DFT results

IrMnZr in Imma, (101) surface plane, top layer half a plane of Mn, then Zr
functional: r2SCAN
tensile surface stress averaged over directions: 0.8 N/m

antimonselite (antimony(III) selenide), substitutional indium on the antimony site (In_Sb), 4c site (0.36, 0.25, 0.96)
functional: DD-RSH-CAM
remark: further charges may be stable
transition level above valence band (0/-2): 1.20 eV
transition level below conduction band (0/-2): 0.18 eV

SnCdAg2Se3S in Cm, cadmium-site vacancy (V_Cd)
functional: r²SCAN+rVV10 with HSE06 band edges
transition level above valence band (0/-2): 0.34 eV
transition level below conduction band (0/-2): 0.48 eV

La10Se19 in P42/n, electron trapped by its own lattice distortion
functional: r²SCAN+rVV10
remark: no self-trapped carrier was found
trapping energy: 0.00 eV

ordered Ba0.25Sr0.75TiO3 in P4/mmm, (001) surface plane, top layer TiO2, then SrO, TiO2, SrO, TiO2 and SrO, from the bulk band edges
functional: r2SCAN
electron affinity: 4.30 eV

CdZnS2 in Pmc21, (010) surface, ending in CdS over Zn, from the bulk band edges
functional: r2SCAN
electron affinity: 4.13 eV

HgAg2SiSe4 in I-42m, (001) surface plane, top layer half a plane of Ag, then 2 Se
functional: r²SCAN+rVV10
tensile surface stress averaged over directions: 0.2 N/m

CaMg2Sb2 in P-3m1, (10-12) surface, ending in Sb over Mg
functional: r²SCAN+rVV10
outer atoms move out from slab middle (Sb): 0.05 Å

aluminium oxide in C2/m, interstitial potassium (K_i) diffusion, θ-phase, charge state +1
functional: HSE06
migration barrier (along [0 1 0]): 0.78 eV

beta-trilithium phosphate, substitutional manganese on the lithium site (Mn_Li), 4b site (0.25, 0.33, 0.5), under growth conditions most favorable to the defect
functional: r²SCAN with HSE06 band edges
remark: further charges may be stable
formation energy with Fermi level at valence band top (charge +3): -4.08 eV
formation energy with Fermi level at valence band top (charge +2): -4.59 eV
formation energy with Fermi level at valence band top (charge +1): -3.41 eV
formation energy with Fermi level at valence band top (charge 0): 2.69 eV
formation energy with Fermi level at valence band top (charge -1): 8.77 eV
formation energy with Fermi level at valence band top (charge -2): 16.36 eV

B2SeS2 in I41md, (110) surface plane, top layer BS, then Se, from the bulk band edges
functional: r2SCAN
ionization energy: 5.66 eV

Hg2(H4TeO6)(H6TeO6)·2H2O in P-1, (-111) surface plane, top layer H, then H, O and H2O2, from the bulk band edges
functional: HSE06
electron affinity: 3.09 eV

TmRbO2 in R-3m, thulium antisite on the rubidium site (Tm_Rb)
functional: r²SCAN with HSE06 band edges
remark: further charges may be stable; 4f levels left out
transition level above valence band (+2/+1): 4.25 eV
transition level below conduction band (+2/+1): 0.91 eV

C7H14ClN10O6Sm in P-1
functional: HSE06
remark: 4f levels left out
calculated layer band gap: 5.45 eV

AgZnInSe3 in Cm, Ag on Zn's site, in the growth that favours it most
functional: r²SCAN+rVV10 with HSE06 band edges
formation energy with Fermi level at valence band top (charge +1): 1.28 eV
formation energy with Fermi level at valence band top (charge 0): 0.47 eV
formation energy with Fermi level at valence band top (charge -1): 0.73 eV

double perovskite YBa2SbO6, (100) surface plane, top layer O, then 2 Ba, from the bulk band edges
functional: HSE06
ionization energy: 5.05 eV